First-principles data

Crystal; Symmetry; Case; Theory; Remark; E_form [eV]
Pb7SeTe6; I4/mmm; neutral Te vacancy (site 3 of 3), 28-atom cell, from the pure elements; HSE06; doubtful: it includes the strain energy of another functional's geometry; 1.83